Compound  Space group  System  Method  Remark  Result
ALD surface step Co(CH₃CH(CH₂)NC(CH₃)NCH(CH₃)CH₃)* → Co* + CH₃CH(CH₂)NC(CH₃)NCH(CH₃)CH₃* on the Al/Co-terminated CoAl(110) slab  -  -  harmonic transition-state theory on RPBE//rev-vdW-DF2  may include the slab's own magnetism; the program warned about an electronic state; the barrier may be far too high, as the path may not begin at the reactant's lowest pose; DFT didn't follow the whole path  log10 of the backward rate constant in site⁻¹ s⁻¹ at 300 °C and unit coverages 5.6
CO/hydroxylated α-Al₂O₃(0001), bridging OH density 15.3 nm⁻²  -  undissociated, 0.73 molecules/nm²  RPA+rSE@PBEsol//r2SCAN+rVV10  not checked against measurements; probably bound too strongly, as single excitations are large  ΔE_ads (negative means binding) -0.20 eV
Pca2_1 HfO₂ (011) slab in vacuum (8 cation layers)  -  polar direction [001], N substituting for lattice O (positive face) and adsorbed H⁺ (negative face), each at 1 per 37 Å² cell  r2SCAN+rVV10  not checked against measurements  average net cation charge from Bader analysis in cation layer 7, counted from the face with positive bound charge 2.67 e; average net cation charge from Bader analysis in cation layer 8, counted from the face with positive bound charge 2.61 e
H-covered In0.5Ga0.5P(001)-2×2  -  reaction AsH3(g) + H* → AsH2* + H2(g) (exchange with a surface group; the molecule's H atom bonds to the surface group's H atom, and the rest of the molecule stays on the surface) at a surface P atom, one H on each dimer, 1.28 nm² cell  r2SCAN+rVV10  not checked against measurements; one random arrangement of the alloy  E_a from the adsorbed state 1.37 eV; E_TS relative to separated reactants 1.04 eV; reverse activation energy from the adsorbed products 0.67 eV; energetic span of the reaction path, desorption included (largest rise from any state to a later one) 1.37 eV
bare (110) face of RuAl  -  Cl atom (bonded to Si) of intact adsorbed SiMeCl3, adsorption density 1.00 nm⁻²  PBEsol ΔSCF on r2SCAN+rVV10 geometries  not checked against measurements; at best metastable, as a reacted form is lower; the hole is probably overscreened in this small cell; a charge-transfer final state, so the main line may lie higher  core-level Cl 2p3/2 binding-energy shift (relative to Cl bonded to Si in gaseous SiMeCl3, after adding the adsorbate-free surface's work function) -0.86 eV
amorphous SiO2 with 4.1 OH per nm²  -  reaction O-SiHCl2* + H2O → O-SiHCl(OH)* + HCl (co-reactant's ligand exchange; following O-H* + SiHCl3 → O-SiHCl2* + HCl; the grafted Si is bonded to one O of the surface), 1.45 nm² cell  rev-vdW-DF2//r2SCAN+rVV10  r2SCAN+rVV10 missed its lab check on barriers; one patch of a glass that a learned potential made  E_a from the adsorbed state 0.59 eV; E_TS relative to separated reactants 0.07 eV; reverse activation energy from the adsorbed products 0.67 eV; energetic span of the reaction path, desorption included (largest rise from any state to a later one) 0.59 eV
C1 (CaF2-type) NiSi₂ with Al substituted on Si sites at the Σ11 (113)[11̄0] symmetric tilt grain boundary  -  solute coverage of one atom per 0.72 nm²  GGA-PBEsol  not checked against measurements  change in Griffith work of interfacial separation per solute atom (Rice-Wang, negative if embrittling), solute at the energetically preferred site on either fracture surface 0.41 eV
electron-induced cleavage of a free Ir(PF₃)₂ molecule into neutral Ir(PF₃), the PF₃⁺ fragment ion and 2 outgoing electrons  -  -  ωB97M-V//ωB97X-D3(BJ)  not checked against measurements  thermochemical threshold E_th(0 K) 12.75 eV
polar orthorhombic (Pca21) ZrO₂ with Ca on 6.25% of the cation sites and compensating vacancies on 3.12% of the O sites  -  cell relaxed to zero stress, single Zr₃₀Ca₂O₆₂ SQS, all units switched together through Pbcm, oxygen penetrating the cation planes  r2SCAN+rVV10  this method missed its lab check; the polar phase is strongly distorted; real films switch at far lower fields  intrinsic coercive field from the maximum slope of the switching path, forward 14.3 MV/cm; intrinsic E_c from the steepest slope of the path (backward) 19.2 MV/cm
ordered In₀.₇₅Al₀.₂₅As  P4̄3m, no. 215  silicon dopant on an arsenic site, ordered alloy  r2SCAN+rVV10 with HSE06 band edges  not converged with the cell's size; spin-orbit coupling matters here, and is left out; this method missed its lab check  (0/-1) level relative to the valence band maximum 0.10 eV; (0/-1) level's depth below the conduction band minimum 0.94 eV
bare W(110)  -  ordered monolayer of the thiol C6H5F9S (R-SH → RS* + ½ H2, R = 1H,1H,2H,2H-perfluorohexyl), 2.83 molecules per nm², 1 per cell  rev-vdW-DF2  not checked against measurements  average reaction energy per adsorbate (uncoated surface and gas as reference, negative = favourable) -2.83 eV; grafting energy per unit area from the vapour onto the ungrafted surface (negative = favourable) -8.0 eV/nm²; substrate work function before coating 5.11 eV
amorphous In-Ga oxide (In:Ga = 1:2)  -  Ga atom (neighbours O at 1.81, 1.84, 1.93 and 2.14 Å; H at 1.72 Å; nearest metal Ga at 2.78 Å; 1.72 Å from the defect) at an O vacancy holding one H (charge +1; as H on metal; the missing O was bonded to 4 Ga; nearest metals Ga at 1.8 Å, Ga at 2.0 Å, Ga at 2.2 Å, Ga at 2.2 Å and Ga at 3.3 Å)  HSE06 on r2SCAN geometries  such values missed their lab check; a learned potential made the glass  ⁷¹Ga quadrupolar coupling constant C_Q -26.9 MHz; quadrupole asymmetry parameter η 0.51
CH3CH2CH2CH3 adsorbed on Al/Sc-terminated Al3Sc(111)  -  -  rev-vdW-DF2  this method missed its lab check  binding energy to the surface (negative if bound) -0.43 eV; formation energy (reference species: CH₄(g), H₂(g)) 1.53 eV
Si  -  nitrogen interstitial, charge 0, spin 1/2, about Cs symmetry, nucleus: Si with 4 Si at 2.36 to 2.45 Å, 5.66 Å from the atom with the most spin  PBEsol on HSE06 geometries  the isotropic part lacks core polarization  isotropic part of the ²⁹Si hyperfine tensor -79.1 MHz; silicon-29 dipolar hyperfine coupling constant (A∥ − A_iso)/2 -5.60 MHz
CH₃CNHCH₃ adsorbed on the Ru (0001) facet  -  -  r2SCAN+rVV10//rev-vdW-DF2  the same calculation in rev-vdW-DF2 missed its lab check  formation energy referenced to gas-phase CH₄, NH₃ and H₂ 1.82 eV
gas-phase dissociative ionization e⁻ + SiH2=NH → SiH2 + NH⁺ + 2 e⁻  -  parent molecule: silanimine  ωB97M-V//ωB97X-D3(BJ)  not checked against measurements; a ground state's spin is unsure  thermochemical threshold E_th(0 K) 18.01 eV